Calculated properties

Ga4Al4N4AsP3 [R3m, rhombohedral] by AM05 (remark: doubtful: it includes the strain energy of another functional's geometry) -> ΔE_mix vs. R3m GaAlNP and R3m GaAlNAs 3.308 meV atom⁻¹